r²SCAN gives an O atom (bonded to 1 In and 2 Ga; 3.11 Å from the defect) at an O vacancy (charge 0; the missing O was bonded to 2 In, 1 Ga and 1 Zn; nearest metals Ga at 1.5 Å, Zn at 2.2 Å, In at 2.3 Å, In at 2.8 Å and Ga at 3.3 Å) in amorphous InGaZnO<sub>4</sub> generated with a cooling rate of 270 K/ps (remark: such values missed their lab check; a learned potential made the glass) a NQCC C_Q for ¹⁷O of 4.70 MHz and a quadrupolar asymmetry parameter η<sub>Q</sub> of 0.87.